First-principles data

crystal, symmetry, system, method, remark, result
Fe5Ga, P4/mmm, -, MS1, -, electronic DOS in a window of about ±0.2 eV centered on the Fermi energy 0.638 states/eV per atom; spin polarisation near the Fermi level -37.04 %; max. atomic spin moment ms 2.596 μB
ZrNi4Zn2Ge, P4/mmm, -, hybrid DFT (HSE06), -, ΔHf -0.31 eV atom⁻¹
As1 Cs1 Na2 Se4, "I4̄2m, No. 121", -, DFT (LDA), -, volume 29.6 Å3/atom
ordered CdSe₀.₂Te₀.₈, "I4̄m2, No. 119", -, DFT (PBEsol), -, volume 33.0 Å3/atom
Zr3CuN, Cmcm, -, PET-MAD-S 1.6 (machine-learned potential), -, ΔHf -0.96 eV atom⁻¹
As4 Ge1 S8, "F4̄3m, No. 216", at a pressure of 4.5 GPa, LAK, -, hole conductivity effective mass (directional harmonic mean) 0.634 mₑ; median photon energy of the optical transitions 4.110 eV
As3 In5 S3, "Pmm2, No. 25", +2.4% (010) biaxial strain, PBE0, -, theoretical energy gap 1.59 eV
Ge3 S3 Sn2 Te2, "Cm, No. 8", -, DFT (PBEsol), -, ρ_calc 5.600 g/cm³; average nearest-neighbor distance ⟨dNN⟩ 2.651 Å; lattice parameter a 7.168 Å; b-axis lattice constant 4.045 Å; lattice parameter c 16.62 Å; lattice parameter β (conventional cell) 96.94 °
Mg6STe5, P3m1, -, M06-2X, -, theoretical energy gap 4.75 eV
Mo3 S2 Te6 Ti1, "P3m1, No. 156", at a pressure of 1.5 GPa, r2SCAN+rVV10, -, lattice parameter a 3.455 Å; lattice parameter c 26.84 Å; ρ_calc 6.973 g/cm³; average nearest-neighbor distance ⟨dNN⟩ 2.630 Å; smallest first-neighbour distance of tellurium 2.701 Å; distance from Te to its farthest first-shell neighbor 2.730 Å
Ag1 Ga2 Mn1 Te4, "I4̄2m, No. 121", -, DFT (LDA), -, theoretical energy gap 0.00 eV
W5S6, P-31c, -, OFR2, -, electronic DOS in a window of about ±0.4 eV centered on the Fermi energy 0.562 states/eV per atom
Ge1 S2, "P4₂/nmc, No. 137", "[001] axis strained by +3%, remaining dimensions unchanged", HSE06+D3, -, theoretical minimum direct energy gap 2.676 eV
Ga1 Ge2 Ni9, "I4/mmm, No. 139", "I4/mmm site ordering, fraction of unlike pairs = 67%", SevenNet-l3i5 (machine-learned potential), -, Voigt–Reuss–Hill shear modulus 69.32 GPa; Hill-averaged Young's modulus 185.3 GPa; ω_max(Γ) of the simulation cell 296.1 1/cm; total-energy difference E − E(ordered P4/mmm) -1.085 meV per atom; polycrystalline Poisson's ratio ν (Hill average) 0.336; longitudinal acoustic velocity (polycrystalline average) 5.573 km/s
ordered WSe₁.₆Te₀.₄, "P3m1, No. 156", using the Pt₅Se₈Te₂ cell parameters, DFT (LDA), -, electronic DOS in a window of about ±0.4 eV centered on the Fermi energy 0.898 states/eV per atom
C₁₆H₁₆N₂S₄, "P1̄, No. 2", -, r2SCAN+D3(BJ), doubtful, electron effective mass 4.13 mₑ